Q: What does r2SCAN meta-GGA give for the (10-10) surface of Mg3RhAg2 in P-3m1 (7.8 Å film)?
A: The surface energy is 1.3 J/m².

Task: estimate the GGA-PBEsol result for Ba2Mn2AlIn5 in I4/mmm (remark: not the ground state).
Answer: magnetic moment 0.3 μB per atom